Computed values

Task: estimate the DFT (PBEsol) result for Hf3Co6Al2In (Immm).
Answer: formation enthalpy -0.49 eV atom⁻¹

Q: What does vdW-DF-C09 give for monoclinic Sb$_4$S$_5$ (P2$_1$) (remark: doubtful: it includes the strain energy of another functional's geometry)?
A: The formation enthalpy is -0.25 eV atom⁻¹.

Task: estimate the DFT (r2SCAN) result for monoclinic BaCuScSe$_3$ (P2$_1$/m).
Answer: formation enthalpy -1.72 eV atom⁻¹

Q: What does DFT (r2SCAN) give for trigonal RaAs$_2$O$_6$ (P-31m)?
A: The formation enthalpy is -1.88 eV atom⁻¹.

Task: estimate the hybrid DFT (HSE06) result for orthorhombic ordered AgTe$_{0.5}$S$_{0.5}$ (Cmc2$_1$).
Answer: formation enthalpy -0.08 eV atom⁻¹

Task: estimate the TM result for tetragonal CoPt$_4$ (I4/m) (remark: doubtful: it includes the strain energy of another functional's geometry).
Answer: formation enthalpy -0.04 eV atom⁻¹

Q: What does MACE-MPA-0 (machine-learned potential) give for CsRb2Na3As2 (R-3m)?
A: The formation enthalpy is -0.30 eV atom⁻¹.

Q: What does r2SCAN+D4 give for monoclinic Cu$_2$AlGaSe$_2$Te$_2$ (C2)?
A: The formation enthalpy is -0.48 eV atom⁻¹.

Task: estimate the r2SCAN+D3(BJ)-ATM result for trigonal NbSi$_5$C$_6$ (P3m1).
Answer: formation enthalpy -0.21 eV atom⁻¹

Task: estimate the DFT (r2SCAN) result for La2Ni2Sn (Immm).
Answer: formation enthalpy -0.53 eV atom⁻¹

Q: What does r2SCAN+D3(BJ)-ATM give for monoclinic Sc$_5$GaN$_6$ (Cm) (remark: doubtful: it includes the strain energy of another functional's geometry)?
A: The formation enthalpy is -1.65 eV atom⁻¹.

Q: What does rev-vdW-DF2 give for orthorhombic Ag$_4$Zn$_2$InGa (Cmmm) (remark: doubtful: it includes the strain energy of another functional's geometry)?
A: The formation enthalpy is 0.02 eV atom⁻¹.

Q: What does DFT (r2SCAN) give for tetragonal Sr$_4$ZnS$_5$ (I4/mmm)?
A: The formation enthalpy is -2.01 eV atom⁻¹.

Task: estimate the mBEEF result for tetragonal Ag$_8$In (I4/mmm).
Answer: formation enthalpy -0.03 eV atom⁻¹

Q: What does GAM give for orthorhombic TaVC$_2$ (Pmmn) (remark: doubtful: it includes the strain energy of another functional's geometry)?
A: The formation enthalpy is 0.05 eV atom⁻¹.

Q: What does DFT (r2SCAN) give for LiIn₂AlCl₆ (Fm-3m)?
A: The formation enthalpy is -1.50 eV atom⁻¹.

Q: What does r2SCAN+rVV10+SOC give for orthorhombic SrPb$_4$Se$_2$S$_3$ (Immm)?
A: The formation enthalpy is -0.95 eV atom⁻¹.

Task: estimate the optPBE-vdW result for tetragonal SrLa$_2$S$_2$F$_4$ (I4/mmm).
Answer: formation enthalpy -3.62 eV atom⁻¹

Q: What does hybrid DFT (HSE06) give for orthorhombic La$_2$TaNb$_3$Au$_4$ (C222)?
A: The formation enthalpy is -0.10 eV atom⁻¹.

Task: estimate the r2SCAN+SOC result for Cd₂Sb₄SiSn (#121).
Answer: formation enthalpy 0.00 eV atom⁻¹

Task: estimate the r2SCAN+D3(BJ)-ATM result for Y4Te3Se4 (C2/m) (remark: doubtful: it includes the strain energy of another functional's geometry).
Answer: formation enthalpy -1.86 eV atom⁻¹

Task: estimate the rVV10 result for monoclinic CaGaH$_5$ (P2$_1$) (remark: doubtful: it includes the strain energy of another functional's geometry).
Answer: formation enthalpy -0.24 eV atom⁻¹

Q: What does DFT (r2SCAN) give for orthorhombic HfPtSi (Imm2)?
A: The formation enthalpy is -1.11 eV atom⁻¹.

Q: What does vdW-DF3-opt2 give for hexagonal RbAgTe (P-6m2)?
A: The formation enthalpy is -0.63 eV atom⁻¹.